Computed values

r²SCAN+rVV10 run on amorphous SiO2 surface with an OH density of 4.1 nm⁻², reaction O-H* + HfCp(NMe2)3 → O-Hf(C5H5)(NMe2)2* + HNMe2 (HfCp(NMe2)3 = (cyclopentadienyl)tris(dimethylamido)hafnium) at a full inhibitor layer of 2,2,6,6-tetramethyl-3,5-heptanedione (enol) (bound by Hthd + OH* → C11H19O2* + H2O; 1.4 per nm²), less one molecule per cell,, A = 1.45 nm² per cell (remark: not checked against measurements; from a constrained structure, not a true saddle; one patch of a glass that a learned potential made; the slab has a lower form) finished: apparent barrier (transition state vs. separated reactants) = -1.11 eV, ΔETS, inhibited minus uninhibited surface, each at its best site = 0.48 eV